{"compound": "L12 Ni3Fe", "measured": "ordered moment 2.99 μB (Cu3Au type, for Fe, ordered state)", "method": "BLYP", "mean density of states in a window of roughly ±0.2 eV centred on EF [states/eV per atom]": 0.768, "Fermi velocity averaged over the Fermi surface [10⁵ m/s]": 2.881, "spin polarization P close to the Fermi level [%]": -62.40, "largest single-site spin moment (m_max) [μB]": 2.963}
{"compound": "NbWS4", "space_group": "P-6m2", "system": "biaxial ε∥ = +0.5%, (0001) plane", "method": "LDA", "mean density of states in a window of roughly ±0.2 eV centred on EF [states/eV per atom]": 0.418, "E_strain [meV atom⁻¹]": 0.695, "mean in-plane stress σ∥ (positive = tensile) [GPa]": 1.396}
{"compound": "ruthenium monosilicide", "space_group": "P6_3/mmc", "method": "r²SCAN", "mean density of states in a window of roughly ±0.2 eV centred on EF [states/eV per atom]": 0.472, "Fermi velocity averaged over the Fermi surface [10⁵ m/s]": 2.369, "energy relative to the P213 phase [meV atom⁻¹]": 250.7}
{"compound": "Sn3Zn3As4", "space_group": "P-42m", "system": "external pressure of 2 GPa", "method": "r²SCAN", "remark": "doubtful", "mean density of states in a window of roughly ±0.2 eV centred on EF [states/eV per atom]": 0.233}
{"compound": "Ni3Al4", "space_group": "C2/m", "method": "r²SCAN", "mean density of states in a window of roughly ±0.2 eV centred on EF [states/eV per atom]": 0.483}
{"compound": "Si4CGe3", "space_group": "Amm2", "method": "r²SCAN", "mean density of states in a window of roughly ±0.2 eV centred on EF [states/eV per atom]": 0.093}
{"compound": "ordered CdSe0.5Te0.5", "space_group": "P-6m2", "system": "external pressure of 4.5 GPa", "method": "PBE", "mean density of states in a window of roughly ±0.2 eV centred on EF [states/eV per atom]": 0.151, "Fermi velocity averaged over the Fermi surface [10⁵ m/s]": 4.095}
{"compound": "PdNi3Si4", "space_group": "Pm", "system": "constrained to the PdNi3Ge4 lattice", "method": "r²SCAN", "mean density of states in a window of roughly ±0.2 eV centred on EF [states/eV per atom]": 0.281}
{"compound": "TiNbO4", "space_group": "I-4m2", "system": "-1.6% [110] uniaxial strain", "method": "PBEsol", "mean density of states in a window of roughly ±0.2 eV centred on EF [states/eV per atom]": 0.633, "spin polarization P close to the Fermi level [%]": 55.56, "largest single-site spin moment (m_max) [μB]": 0.360, "E_strain [meV atom⁻¹]": 1.229, "σ (uniaxial, tension positive) [GPa]": -1.923}
{"compound": "Hf2CN", "space_group": "R-3m", "system": "+1% biaxial strain in (0001), no Poisson relaxation", "method": "LAK", "mean density of states in a window of roughly ±0.2 eV centred on EF [states/eV per atom]": 0.205, "Fermi velocity averaged over the Fermi surface [10⁵ m/s]": 9.635}
{"compound": "T′-La2PdO4", "space_group": "I4/mmm", "system": "external pressure of 8 GPa", "method": "PBE", "remark": "doubtful", "mean density of states in a window of roughly ±0.2 eV centred on EF [states/eV per atom]": 0.328}
{"compound": "BiTaTe2Se2", "space_group": "P3m1", "method": "PBE+D3(BJ)", "mean density of states in a window of roughly ±0.2 eV centred on EF [states/eV per atom]": 0.727}
{"compound": "TiTaGe2", "space_group": "Pmm2", "method": "PBE", "mean density of states in a window of roughly ±0.2 eV centred on EF [states/eV per atom]": 0.448, "Fermi velocity averaged over the Fermi surface [10⁵ m/s]": 5.746}
{"compound": "Zr6CN3", "space_group": "R3", "system": "+2.25% [0001] uniaxial strain", "method": "LDA (VWN)", "mean density of states in a window of roughly ±0.2 eV centred on EF [states/eV per atom]": 0.632}
{"compound": "WSiC2", "space_group": "P6_3mc", "system": "-4.5% [0001] uniaxial strain", "method": "PBEsol", "mean density of states in a window of roughly ±0.2 eV centred on EF [states/eV per atom]": 0.474}
{"compound": "Pt2AgZn", "space_group": "Pmmm", "system": "biaxial ε∥ = +1%, (100) plane", "method": "PBEsol", "mean density of states in a window of roughly ±0.2 eV centred on EF [states/eV per atom]": 0.355, "Fermi velocity averaged over the Fermi surface [10⁵ m/s]": 7.813, "E_strain [meV atom⁻¹]": 2.692, "mean in-plane stress σ∥ (positive = tensile) [GPa]": 2.790}
{"compound": "GeSiCSn", "space_group": "Pmm2", "method": "RPBE", "mean density of states in a window of roughly ±0.2 eV centred on EF [states/eV per atom]": 0.399, "Fermi velocity averaged over the Fermi surface [10⁵ m/s]": 7.005}
{"compound": "ordered InP0.5Sb0.5", "space_group": "R3m", "system": "external pressure of 4 GPa", "method": "optB88-vdW", "remark": "doubtful", "mean density of states in a window of roughly ±0.2 eV centred on EF [states/eV per atom]": 0.053}
{"compound": "CuPt-type GaAs0.5Sb0.5", "method": "PBEsol+D3", "mean density of states in a window of roughly ±0.2 eV centred on EF [states/eV per atom]": 0.024}
{"compound": "ordered Ta0.5Nb0.5Re", "space_group": "C2/m", "method": "PBE", "mean density of states in a window of roughly ±0.2 eV centred on EF [states/eV per atom]": 0.566, "Fermi velocity averaged over the Fermi surface [10⁵ m/s]": 6.179}
{"compound": "MnRuAs", "space_group": "P-62m", "system": "external pressure of 4.5 GPa", "method": "PBE", "mean density of states in a window of roughly ±0.2 eV centred on EF [states/eV per atom]": 0.431, "spin polarization P close to the Fermi level [%]": -37.60, "largest single-site spin moment (m_max) [μB]": 3.963}
{"compound": "TiNbP2", "space_group": "P-6m2", "system": "external pressure of 6 GPa", "method": "PBEsol", "mean density of states in a window of roughly ±0.2 eV centred on EF [states/eV per atom]": 0.640, "Fermi velocity averaged over the Fermi surface [10⁵ m/s]": 3.845}
{"compound": "NbW4", "space_group": "C2/m", "method": "PBEsol", "mean density of states in a window of roughly ±0.2 eV centred on EF [states/eV per atom]": 0.404, "ħω_p (directional average) [eV]": 7.218, "orientation-averaged ρλ product [10⁻¹⁶ Ω m²]": 8.894}
{"compound": "TaTi2C3", "space_group": "Immm", "system": "under +4.5% shear between [001] and [100]", "method": "PBE", "mean density of states in a window of roughly ±0.2 eV centred on EF [states/eV per atom]": 0.275, "E_strain [meV atom⁻¹]": 15.22, "shearing stress (τ) [GPa]": 10.35}
{"compound": "boron monoarsenide", "space_group": "P6_3/mmc", "method": "GFN1-xTB (tight binding)", "remark": "doubtful: it relaxed to a cell whose proportions differ from the given one's by over 8%", "mean density of states in a window of roughly ±0.2 eV centred on EF [states/eV per atom]": 0.412, "Fermi velocity averaged over the Fermi surface [10⁵ m/s]": 9.156, "relative energy vs. the sphalerite-type polymorph [meV atom⁻¹]": 993.9}
{"compound": "VW2Ge3Si3", "space_group": "Cm", "system": "biaxial ε∥ = -4.5%, (001) plane", "method": "SCAN", "mean density of states in a window of roughly ±0.2 eV centred on EF [states/eV per atom]": 0.281}
{"compound": "TaNbP2", "space_group": "Pmm2", "system": "+1.6% uniaxial strain along [010], other dimensions held", "method": "PBEsol", "mean density of states in a window of roughly ±0.2 eV centred on EF [states/eV per atom]": 0.180}
{"compound": "V4Co4N", "space_group": "Imm2", "system": "-1% uniaxial strain along [010]", "method": "PBEsol", "mean density of states in a window of roughly ±0.2 eV centred on EF [states/eV per atom]": 1.184, "spin polarization P close to the Fermi level [%]": -9.69, "largest single-site spin moment (m_max) [μB]": 0.368, "E_strain [meV atom⁻¹]": 0.359, "σ (uniaxial, tension positive) [GPa]": -0.886}
{"compound": "MoTiN2", "space_group": "R3m", "method": "PBE", "mean density of states in a window of roughly ±0.2 eV centred on EF [states/eV per atom]": 0.549, "Fermi velocity averaged over the Fermi surface [10⁵ m/s]": 2.379}
{"compound": "magnesium silicon nitride", "space_group": "P-6m2", "system": "constrained to the MgGeN2 lattice", "method": "PBE+D3(BJ)", "remark": "doubtful", "mean density of states in a window of roughly ±0.2 eV centred on EF [states/eV per atom]": 0.038}
{"compound": "Sr2ZrNbO6", "space_group": "P4/mmm", "system": "external pressure of 16 GPa", "method": "revPBE", "mean density of states in a window of roughly ±0.2 eV centred on EF [states/eV per atom]": 0.201}
{"compound": "AlBAs2", "space_group": "P-3m1", "method": "PBEsol", "mean density of states in a window of roughly ±0.2 eV centred on EF [states/eV per atom]": 0.337}